Crystal, Case, Method, Remark, Result
HCO(ads) on Ru(0001), -, r2SCAN+rVV10//rev-vdW-DF2, "the same calculation in rev-vdW-DF2 missed its lab check; some starts fell apart, so it may be short-lived", "formation energy (against CH4(g), H2O(g) and H2(g)) 1.23 eV"
BH2 adsorbed on O-precovered Mo(110) with 10.7 O atoms per nm², lateral cell area: 1.12 nm², r2SCAN+rVV10//rev-vdW-DF2, "the same calculation in rev-vdW-DF2 missed its lab check on clean surfaces; the layer rearranges into a higher form than its reference, and a lower one may exist; the layer has a lower arrangement that the search missed", formation energy (against BH3(g) and H2(g)) -2.05 eV; change in adsorption energy from the clean surface (positive if weaker) 0.61 eV
near-interface N vacancy in SiO2/Si3N4, "4.6 Å deep in amorphous Si3N4 measured from interface 1, site bonded to 3 Si atoms, Fermi level at its own VBM, N2 molecules as reservoir", r2SCAN, one site in one model; not checked against measurements, formation energy (charge 0) 3.66 eV; formation energy (charge -1) 6.22 eV; formation energy (charge -2) 9.23 eV
CH2C(O)O(ads) on Ir(111), -, r2SCAN+rVV10//rev-vdW-DF2, the same calculation in rev-vdW-DF2 missed its lab check, "formation energy (against CH4(g), H2O(g) and H2(g)) 2.30 eV"
F_O defect in amorphous In2O3, "oxygen position formerly bound to four indium atoms at 2.12, 2.12, 2.18 and 2.25 Å, Fermi level at the bottom of the conduction band, relative to half a molecule each of F2 and O2", HISS, a learned potential made the glass; not checked against measurements; one site in one model, formation energy (charge +1) -0.89 eV
Rh(cyclo[CCHCHCHCH])(CO)2 adsorbed on Rh(111), -, optB88-vdW//rev-vdW-DF2, the same calculation in rev-vdW-DF2 missed its lab check; a ligand is bound by another atom than usual, "formation energy (against Rh(s), CH4(g), H2O(g) and H2(g)) 6.60 eV"
self-trapped holes (a peroxide at charge +2) in amorphous In-Ga-Zn oxide (In:Ga:Zn = 4:1:1), "on atoms within a few Å of an O site at the top of the valence band, originally bonded to Zn at 1.92 Å, Zn at 1.92 Å, In at 2.04 Å, Fermi level at the conduction band minimum, against the perfect film", HISS, "a learned potential made the glass; not checked against measurements, and a related check on crystals missed; one site in one model", formation energy (charge +2) 3.32 eV
N_O in low-density a-InGaZnO4 (5.24 g/cm³), "original site bonds O–Ga 1.82 Å, O–Zn 1.90 Å, O–In 2.11 Å, E_F = E_CBM, chemical potentials from ½N2 and ½O2", DD-PBE0, "a learned potential made the glass; not checked against measurements, and a related check on crystals missed; one site in one model; includes a lasting rearrangement of the glass", formation energy (charge -1) 3.31 eV
molecule of O2 occupying an interstice in an amorphous oxide of In and Zn in the atomic ratio 1:3, "void-adjacent site where it sits as triplet O2 in charge state 0, neither O bonded to a metal, E_F at the CBM, relative to O2 gas", r2SCAN, "a learned potential made the glass; not checked against measurements, and a related check on crystals missed; without dispersion; one site in one model; in a larger cell the conduction band may take its electrons", formation energy (charge -1) 0.82 eV; formation energy (charge -2) 0.65 eV
one added water molecule (whole or as two hydroxyls) in amorphous In-Ga oxide (In:Ga = 3:1), "at a site beside a void where it rests at charge 0 as two hydroxyls, with O bonded to In at 2.17 Å, In at 2.21 Å, In at 2.23 Å, and O bonded to Ga at 1.86 Å, Ga at 2.17 Å, Fermi level at the conduction band minimum, against water vapour", HSE06 (relaxed in HSE06), "a learned potential made the glass; not checked against measurements, and a related check on crystals missed; without dispersion; one site in one model", formation energy (charge 0) -0.42 eV
near-interface O vacancy in SiO2/Si(001), "0.2 Å into the Si from interface 2, at a site bonded to 2 Si, Fermi level at the VBM of Si, against O2 molecules", HSE06, one site in one model; not checked against measurements, formation energy (charge +2) 6.10 eV; formation energy (charge +1) 5.95 eV; formation energy (charge 0) 4.83 eV